Calculated properties

Formula & Space group & Case & Method & Slab thickness between the outermost non-H nuclei [Å] & Closest contact distance among atoms other than hydrogen [Å] \\
\hline
Si & - & (110) face, 7.7-Å-thick slab passivated with hydrogen & PBEsol & 5.731 & 2.343 \\
ordered Si₀.₅Ge₀.₅ & Cm, monoclinic & (010) face, 7.9-Å-thick slab passivated with hydrogen & PBE & 5.946 & 2.355 \\
2H-Ge & - & (101̄0) face, 17.3-Å-thick slab passivated with hydrogen & PBEsol & 14.91 & 2.444 \\
2H-SiC & P6₃mc, hexagonal & (112̄0) face, 9.2-Å-thick slab passivated with hydrogen & PBEsol & 7.661 & 1.871 \\